Calculated properties

r2SCAN run on Cl on the Si site at the tetragonal MoSi2(110)/Ru(0001) coincidence interface, most stable site, one solute atom per 1.24 nm², matched at 7:19 surface cells, rotated by 4.2°, Ru strained by 1.6% and 1.3% (remark: an idealized interface, with no sites tried inside the Ru) finished: closest Cl-Ru separation at the solute atom = 2.32 Å, closest Cl-Mo separation at the solute atom = 2.56 Å, closest Cl-Si separation at the solute atom = 2.76 Å, Bader charge of solute Cl = -0.67 e, V_Voronoi of the Cl solute = 14.6 Å^3